Computed values

## NiWO4 [#14], (010) facet, 9.3 Å film
r²SCAN results
electron affinity χ: 5.61 eV

## BaMgCu2Si2 [#164]
HSE06 results
bulk modulus B0: 67 GPa

## Zr2TiVN4 [#160], (11-20) facet, 7.7 Å film
HSE03 results
remark: doubtful: it includes the strain energy of another functional's geometry
surface energy per unit area: 2.39 J m⁻²

## NaH4AsO5 [#11], Si replacing As (Si_As), 1 in 4
DD-RSH-CAM results
remark: doubtful
calculated largest gap near EF: 7.336 eV

## Hf3VSe6Te2 [#6]
TASK results
calculated electronic band gap: 0.00 eV

## ZrRuSi [#9], neutral vacant Zr site (Va_Zr) (9-fold site), 36-atom cell, from the pure elements
AM05 results
remark: doubtful: it includes the strain energy of another functional's geometry
defect formation energy: 4.38 eV

## AgInSn2 [#123], (110) facet, 7.0 Å film
MS-B86bl results
density of electronic states g(E) within roughly 0.2 eV on either side of the Fermi level: 0.357 states/eV per atom

## ScAlN2 [#6], Ga replacing Al (Ga_Al) (site 3 of 4), 1 in 8
LDA results
remark: doubtful: it includes the strain energy of another functional's geometry
substitution energy: 1.98 eV